Computed values

Formula & Symmetry & Functional & Average Ag-site bond length (12 nearest neighbors) [angstrom] \\
\hline
monoclinic Pd₁₀ZnAg & C2/m, No. 12 & r2SCAN meta-GGA & 2.795 \\